DFT results

Task: estimate the DFT (PBEsol) result for NaCsGeF6 [No. 5].
Answer: optical absorption threshold at 10 per micron 7.053 eV, reflectivity at 589 nm 3.059 %, refractive index at 589 nm 1.424, extinction coefficient at 589 nm 0.000, refractive index at 193 nm 1.620 and extinction coefficient at 193 nm 0.009

Q: What does TASK give for tetragonal PbTiO3 [P4mm]?
A: The optical absorption threshold at 10 per micron is 4.189 eV, the reflectivity at 589 nm is 15.62 %, the refractive index at 589 nm is 2.307, the extinction coefficient at 589 nm is 0.000, the refractive index at 193 nm is 2.500 and the extinction coefficient at 193 nm is 1.001.
In experiments on it, the refractive index is 2.668 (ceramic, at 633 nm).

Task: estimate the HSE06 hybrid DFT result for Au6Rb4Cs2SbAs3 [No. 6].
Answer: optical absorption threshold at 10 per micron 2.306 eV, reflectivity at 589 nm 33.41 %, refractive index at 589 nm 3.720, extinction coefficient at 589 nm 0.259, refractive index at 193 nm 1.263 and extinction coefficient at 193 nm 1.299

Q: What does HSE06 hybrid DFT give for β-MoSi2 [P6222]?
A: The optical absorption threshold at 10 per micron is 1.683 eV, the reflectivity at 589 nm is 53.34 %, the refractive index at 589 nm is 6.087, the extinction coefficient at 589 nm is 1.397, the refractive index at 193 nm is 3.095 and the extinction coefficient at 193 nm is 3.788.
As measured, MoSi2 (I4/mmm) has a refractive index of 4.732 (along c).

Q: What does r2SCAN meta-GGA give for magnesium yttrium gallium sulfide (MgYGaS4) [No. 74]?
A: The optical absorption threshold at 10 per micron is 3.189 eV, the reflectivity at 589 nm is 20.36 %, the refractive index at 589 nm is 2.644, the extinction coefficient at 589 nm is 0.038, the refractive index at 193 nm is 2.603 and the extinction coefficient at 193 nm is 1.484.

Q: What does TASK give for strontium tin sulfide (Sr4SnS5) [No. 87]?
A: The optical absorption threshold at 10 per micron is 2.281 eV, the refractive index at 193 nm is 1.496 and the extinction coefficient at 193 nm is 1.135.

Q: What does PBE0 give for Rh4Bi3PS4 [R3]?
A: The optical absorption threshold at 10 per micron is 2.080 eV, the reflectivity at 589 nm is 50.08 %, the refractive index at 589 nm is 5.784, the extinction coefficient at 589 nm is 0.565, the refractive index at 193 nm is 1.753 and the extinction coefficient at 193 nm is 2.605.

Task: estimate the r2SCAN meta-GGA result for Sn2Ge3STe4 [No. 8].
Answer: optical absorption threshold at 10 per micron 1.134 eV, reflectivity at 589 nm 57.75 %, refractive index at 589 nm 4.677, extinction coefficient at 589 nm 3.472, refractive index at 193 nm 1.207 and extinction coefficient at 193 nm 1.866